Calculated properties

[transition-state theory on ωB97M-V//r²SCAN+rVV10] (2×1)-reconstructed Ge(100) with SH/H-capped dimers (one of each per dimer), every SH on the same side of the row, etch step (*Ge)2(*GeH)Ge(SH) + HF(g) + H2O(g) → (*Ge)2GeF(SH) + *GeH2 + H2O(g) (HF breaking the Ge-Ge dimer bond, with H2O as the proton's relay), the site Ge atom begins bonded to S at 2.26 Å and to Ge at 2.45, 2.46, 2.50 Å, 1.28 nm² lateral cell (remark: r2SCAN+rVV10 missed its lab check on barriers): log10 of the rate coefficient in s⁻¹ for crossing the activation barrier from the adsorbed state, 25 °C = -16.9, log10 of the rate coefficient in s⁻¹ for crossing the activation barrier from the adsorbed state, 250 °C = -4.7, log10 of the rate coefficient in s⁻¹ for crossing the activation barrier from the adsorbed state, 600 °C = 1.7
[one-shot HSE06 on r²SCAN+rVV10 orbitals and geometries] free-standing (111) slab of monoclinic (P21/c) HfO₂ with 6 cation layers, unpassivated, 49 Å² cell containing 2 Al_Hf and 1 oxygen vacancy, dopants in the first cation layer at the surface (remark: the same calculation in r2SCAN+rVV10 missed its lab check): dopant site energy relative to the mid-film position (negative = more stable) = -0.940 eV per Al